First-principles data

HISS run on N dangling bond (back-bonded to two Si) near the SiO2/Si3N4 interface, 3.7 Å from interface 2 on the amorphous Si3N4 side (remark: one site in one model; a metastable level in HSE06; the defect moves or rebonds away from this site; the same calculation in HSE06 missed its lab check) finished: Fermi level above the amorphous Si3N4 VBM at which charge states +2 and +1 have equal formation energy = 1.20 eV
RPBE on rescaled r2SCAN geometries run on iridium (Fm-3m, No. 225), isolated 0.77 nm thick (100) slab, thickness: 4 atomic layers, top-side adsorbate: ordered O at 6.7 atoms/nm², temperature: 300 K, transport direction: [001] (remark: not checked against measurements) finished: ballistic conductance per unit width = 14.6 G₀/nm, ballistic conductance normalised to cross-sectional area = 1.46 ×10¹⁵ S/m², Sharvin conductance per unit area relative to the bulk value = 0.725, bulk-normalized conductivity (CRTA, same τ as bulk) = 0.393, ballistic conductance relative to the clean film along the same crystal direction = 0.663
RPBE run on Re2Al (I4/mmm, No. 139), V_Re–V_Al complex (remark: not checked against measurements) finished: association energy for Al vacancy and Re vacancy (energy released on pairing) = 0.08 eV
DFT-r2SCAN run on tetragonal P42/nmc ZrO2 with Ga substituting 6.25% of the cation sites and charge-compensating vacancies on 1.56% of the O sites, epitaxially strained to the (001) plane of the polar phase at +1% biaxial strain, in its own lowest-energy orientation, single Zr30Ga2O63 SQS (remark: not checked against measurements; the tetragonal cell is distorted, and is tetragonal only on average) finished: average ion-clamped dielectric constant ε_∞ = 4.74
HSE06 ΔSCF on r2SCAN+rVV10 geometries run on amorphous SiO2 with a surface OH density of 4.1 nm⁻², C atom (in C8H20HfN2; bonded to 2 H, N and C; one of 4 alike) of the adsorbed product of the step O-H* + O-Hf(NEt2)3* → (O)2Hf(NEt2)2* + HNEt2 (earlier: Hf(NEt2)4 binds at O-H and loses NEt2 as HNEt2), 0.69 nm⁻² coverage (remark: its lab check passed, but had no case like this; one small patch, and a learned potential made the glass; the surface is metastable, as it has a lower form; the product may have lower forms) finished: C 1s core ionization energy (relative to the vacuum level of the surface with no adsorbate, calibrated using one experimental peak) = 290.63 eV
PBE0-D3(BJ)//ωB97X-D3(BJ) run on the gas-phase ion-pair formation e⁻ + SiMe3(NHtBu) → SiMe3⁻ + NHtBu⁺ (rearranged) + e⁻ (remark: not checked against measurements) finished: thermochemical threshold E_th(0 K) = 8.37 eV
LAK on r2SCAN geometries run on low-density amorphous InGaZnO4 (5.53 g/cm³), O atom (bonded to 2 In, 1 Ga and 1 Zn; to 1 In, 1 Ga and 2 Zn without the defect; 3.09 Å from the defect) at an O vacancy holding one H (charge -1; as H on metal; the missing O was bonded to 1 In and 2 Zn; nearest metals Zn at 1.2 Å, In at 1.9 Å, Zn at 2.1 Å, Ga at 3.1 Å and Zn at 3.7 Å) (remark: such values missed their lab check; a learned potential made the glass; metals trap two of the electrons, and in HSE06 such forms are almost never as stable as charge +1; includes a lasting rearrangement of the glass) finished: ¹⁷O quadrupolar coupling constant C_Q = -3.54 MHz
RPBE//rev-vdW-DF2 run on surface dissociation step Ti(NH2)Cl* + * → Ti(NH2)* + Cl* on N/Ti-terminated TiN(100) finished: reaction barrier measured from the adsorbed reactant = 1.59 eV
DFT-r2SCAN run on additional rhodium atom in the amorphous WSi2 matrix, geometry-optimized from the largest cavities, site average (remark: not checked against measurements; a learned potential made the glass) finished: heat of solution relative to bulk Rh = -1.97 eV
rev-vdW-DF2 run on the reaction C2* → 2 C* on Al-terminated γ-TiAl(110) (remark: this method missed its lab check; the saddle has no imaginary mode on a rigid slab; the surface itself rearranges; the barrier may be too low, as DFT didn't follow the whole path) finished: reaction barrier measured from the adsorbed reactant = 0.94 eV
r2SCAN+rVV10//rev-vdW-DF2 run on surface dissociation step Al(C2H5)3I* + * → Al(C2H5)3* + I* on Al/Sc-terminated Al3Sc(111) (remark: this method puts whole depositions too far uphill) finished: energy change of the surface reaction, each species adsorbed on its own = -0.46 eV
harmonic transition-state theory on rev-vdW-DF2 run on reaction cyclo[CH(SiI)CHCHCHCH]* → (Cp)* + SiI* on Ni/Si-terminated NiSi(111) (remark: this method missed its lab check on barriers; the barrier may be too low, as DFT didn't follow the whole path) finished: log₁₀ of the forward rate constant k_f (s⁻¹) at 200 °C = 7.8, log₁₀ of the forward rate constant k_f (s⁻¹) at 300 °C = 8.9, log₁₀ of the forward rate constant k_f (s⁻¹) at 400 °C = 9.7, common logarithm of the rate constant of the back reaction in s⁻¹ per site, at 300 °C and unit coverages = 1.0